Simulation summary

Crystal	System	Functional	Remark	Result
low-cristobalite SiO2(101) (single-silanol coverage: 4.9 nm⁻²)	band of the antisymmetric Ge-O stretch of OH bonded to Ge (one mode per cell) at the reacting site before the step Ge-O-H* + Hf(NMe2)4 → Ge-O-Hf(NMe2)3* + HNMe2 (earlier: GeCl4 binds at O-H and loses Cl as HCl, then H2O replaces the grafted group's Cl with OH, releasing HCl (three times)), slab model with a cell area of 1.6 nm²	PBEsol	-	average interatomic distance in the bonds that stretch 1.750 Å
bare (111)-oriented Ir	band of the Ir-F stretch of F bonded to Ir (one mode per cell) at the reacting site before the step F* + H* → HF (earlier: HF dissociates at a bond to H), slab model with a cell area of 1.0 nm²	r2SCAN+rVV10	-	average interatomic distance in the bonds that stretch 1.956 Å; Cartesian force constant of the bonded pair projected onto the bond axis 16.7 eV/Å²
Si(100)-(2×1) with coadsorbed NH2 and H (one pair per dimer, all NH2 along one edge of the dimer row)	band of the symmetric Si-C stretch of CH3 bonded to Si (one mode per cell) at the reacting site after the step N-H* + SiMe3(NMe2) → N-SiMe3* + HNMe2, slab model with a cell area of 1.2 nm²	rev-vdW-DF2	the product may have lower forms	average interatomic distance in the bonds that stretch 1.883 Å
hydroxylated monoclinic HfO2(-111), with 2.3 terminal OH and 2.3 bridging OH per nm²	band of the C-H stretch of CH bonded to two C and Ru (4 modes per cell) at the reacting site after the step O-H* + Ru(EtCp)(dmpd) → O-Ru(EtCp)* + Hdmpd (dmpd = 2,4-dimethylpentadienyl), 1.3 nm² cell	r2SCAN+rVV10	the product may have lower forms	average interatomic distance in the bonds that stretch 1.082 Å; Cartesian force constant of the bonded pair projected onto the bond axis 33.4 eV/Å²
NH2/NH-terminated β-Si3N4(0001) (6.0 NH2 nm⁻², 6.0 NH nm⁻²)	band of the symmetric C-H stretch of CH3 bonded to C (one mode per cell) at the reacting site after the step N-H* + Ru(EtCp)(dmpd) → N-Ru(EtCp)* + Hdmpd (dmpd = 2,4-dimethylpentadienyl), slab model with a cell area of 1.5 nm²	rev-vdW-DF2	the product may have lower forms	average interatomic distance in the bonds that stretch 1.102 Å
bare Mo(110)	band of the Mo-C stretch of C bonded to three Mo, O and W (mixed with the skeletal bend at C bonded to O and W; skeletal bend at W bonded to five C and four Mo; the higher in wavenumber of 2 such; one mode per cell) at the reacting site after the step W(CO)6 → W(CO)5* + CO*, 1.1 nm² cell	PBEsol	the product may have lower forms	average interatomic distance in the bonds that stretch 2.176 Å
amorphous InGaZnO4 with a surface OH density of 6.9 nm⁻²	band of the Ga-O stretch of O bonded to Al, Ga and In (mixed with the Al-O stretch of O bonded to Al, Ga and In; skeletal bend at In bonded to five O; one mode per cell) at the reacting site before the step O-H* + O-AlMe2* → (O)2AlMe* + CH4 (earlier: AlMe3 monomer binds at O-H and loses Me as CH4), slab model with a cell area of 1.2 nm²	PBEsol	one small patch, and a learned potential made the glass	average interatomic distance in the bonds that stretch 1.818 Å
hydroxyl-covered (0001) face of alpha-Al2O3 with 15.3 bridged OH groups/nm²	band of the O-H stretch of OH bonded to two Al (mixed with the O-H stretch of weakly hydrogen-bonded OH bonded to two Al; one mode per cell) at the reacting site before the step O-H* + (O)2MoF4* → (O)3MoF3* + HF (earlier: MoF6 binds at O-H and loses F as HF, then the grafted group loses F as HF to another O-H), slab model with a cell area of 1.4 nm²	rev-vdW-DF2	-	average interatomic distance in the bonds that stretch 0.973 Å
bare (0001)-oriented Ru	band of the C-H stretch of CH3 bonded to Ru and Si (the higher in wavenumber of 2 such; 2 modes per cell) at the reacting site after the step SiHMe3 → SiMe3* + H*, slab model with a cell area of 1.0 nm²	r2SCAN+rVV10	the product may have lower forms	average interatomic distance in the bonds that stretch 1.095 Å; Cartesian force constant of the bonded pair projected onto the bond axis 30.2 eV/Å²
bare AlN(10-10)	band of the Al-N stretch of N bonded to Al and two C (one mode per cell) at the reacting site after the step Hf(NMe2)4 → Hf(NMe2)3* + NMe2*, slab model with a cell area of 0.9 nm²	r2SCAN+rVV10	the product may have lower forms	average interatomic distance in the bonds that stretch 1.889 Å; Cartesian force constant of the bonded pair projected onto the bond axis 10.6 eV/Å²
bare InP(110)	band of the antisymmetric Mo-O stretch of O bonded to In and Mo (one mode per cell) at the reacting site after the step MoO2Cl2 → MoO2Cl* + Cl*, slab model with a cell area of 1.5 nm²	PBEsol	the product may have lower forms	average interatomic distance in the bonds that stretch 1.724 Å